Calculated properties

IrCuB in Fdd2, neutral Ir-on-B antisite, 24-atom cell, from the pure elements by DFT-PBEsol → ΔE_f 4.35 eV
In3Ga2AlAs6 in Pmm2, orthorhombic, Vac(As) (q = 0) center (site 2 of 4), 24-atom cell, from the pure elements by SevenNet-0 (machine-learned potential) → ΔE_f 1.95 eV
Zn7S4Se3 in Cm, monoclinic, Vac(S) (q = 0) center (site 4 of 4), 28-atom cell, from the pure elements by hybrid DFT (HSE06) → ΔE_f 3.96 eV
Sn3GeSi2 in Cm, monoclinic, Sn(Ge) (q = 0) center (next to 1 Si and 3 Sn), 36-atom cell, from the pure elements by LAK (remark: doubtful: it includes the strain energy of another functional's geometry) → ΔE_f 0.48 eV
Ta2MoAlN2 in P4/nmm, tetragonal, Vac(Al) (q = 0) center, 48-atom cell, from the pure elements by r²SCAN+D3(BJ) (remark: doubtful) → ΔE_f -0.26 eV
Sc6In2N in Fm-3m, neutral In vacancy, 36-atom cell, from the pure elements by hybrid DFT (HSE06) (remark: doubtful: it includes the strain energy of another functional's geometry) → ΔE_f 3.86 eV
SrMg2Rh2 in P4/mbm, tetragonal, Sr(Mg) (q = 0) center, 30-atom cell, from the pure elements by DFT (LDA) (remark: doubtful: it includes the strain energy of another functional's geometry) → ΔE_f 0.76 eV
La5Sn3Cl in P6_3/mcm, hexagonal, Vac(Sn) (q = 0) center, 36-atom cell, from the pure elements by DFT-PBEsol → ΔE_f 3.04 eV
Ni3Cu3Al2 in R3m, rhombohedral, Vac(Al) (q = 0) center (8-fold site), 32-atom cell, from the pure elements by SevenNet-l3i5 (machine-learned potential) → ΔE_f 2.07 eV
Ba3Nb2S7 in I4/mmm, tetragonal, Vac(Ba) (q = 0) center (12-fold site), 24-atom cell, from the pure elements by DFT (r2SCAN) → ΔE_f 5.59 eV
Ti3Ga in Pm-3n, cubic, H(i) (q = 0) center, 32-atom cell, Ga-rich by vdW-DF3-opt2 (remark: doubtful: it includes the strain energy of another functional's geometry) → ΔE_f -0.52 eV
MgZrGe2O7 in C2, monoclinic, H(i) (q = 0) center, 33-atom cell, from the pure elements by DFT (LDA) (remark: doubtful: it includes the strain energy of another functional's geometry) → ΔE_f 2.28 eV
MgAu5Cu4 in P4/mmm, tetragonal, Cu(Mg) (q = 0) center, 40-atom cell, from the pure elements by DFT-PBEsol → ΔE_f 1.13 eV
BaAu2AgGa in I-4m2, tetragonal, Vac(Au) (q = 0) center, 25-atom cell, from the pure elements by MACE-MPA-0 (machine-learned potential) → ΔE_f 0.62 eV
Ti4Pt4GeSi3 in I-42m, neutral Pt-on-Ti antisite (site 2 of 2), 24-atom cell, from the pure elements by GAM → ΔE_f 3.11 eV
Na2SnBr4 in Cmmm, neutral Br vacancy (4-fold site), 28-atom cell, from the pure elements by DFT-PBEsol → ΔE_f 2.85 eV